First-principles data

Task: estimate the HSE06 hybrid DFT result for Ta₂Nb₂FePt [Cmmm] (2:2 superlattice).
Answer: calculated band gap 0.00 eV

Q: What does HSE06 hybrid DFT give for ordered Mg₀.₅Cd₀.₅Te₀.₅Se₀.₅ [Cm] (4:4 superlattice)?
A: The calculated band gap is 0.00 eV.

Q: What does MS-B86bl give for rock-salt indium monoselenide?
A: The calculated band gap is 0.00 eV.
Experimentally, InSe (γ) has a band gap of 1.25 eV (direct, bulk).

Q: What does HSE06 hybrid DFT give for PbSi₅ [P2₁/m]?
A: The calculated band gap is 0.32 eV.